* α-As2Te3 (space group C2/m), interstitial Mo: r²SCAN+rVV10 (remark: this charge state isn't settled) shortest Mo–As bond length, q = +4 2.59 Å, shortest Mo–As bond length, q = +1 2.55 Å, shortest Mo–As bond length, q = 0 2.56 Å